Crystal	Symmetry	Case	Theory	Substitution energy E_sub [eV]
Au2SrGe2	Cmme	aluminum substitutional on germanium (Al_Ge) (4-fold site), 1 out of 12	r²SCAN	-0.60